DFT (r2SCAN) predicts that an In atom (neighbours O at 2.09, 2.14, 2.18, 2.23 and 2.24 Å; nearest metal Zn at 2.96 Å; 5.12 Å from the defect) at an O vacancy with one H 3.5 Å away (charge 0; as H on metal; the missing O was bonded to 1 Ga and 3 Zn; the metals nearest to the vacant site are Zn at 1.6 Å, Zn at 2.0 Å, Zn at 2.0 Å, Zn at 2.2 Å and Zn at 3.2 Å) in amorphous In-Ga-Zn oxide (In:Ga:Zn = 2:1:3) (remark: not checked against measurements; a learned potential made the glass; this method's Ga and In couplings were 30 to 70% too small in two measured radicals; the isotropic part lacks core polarization; this form is never the stable one in HSE06) has an isotropic hyperfine parameter a for In-115 of 108 MHz, a principal hyperfine parameter A_ii of ¹¹⁵In (smallest in magnitude) of 107 MHz, a ¹¹⁵In hyperfine interaction along the principal axis of second-strongest coupling of 107 MHz and a largest-magnitude eigenvalue of the In-115 hyperfine matrix of 111 MHz.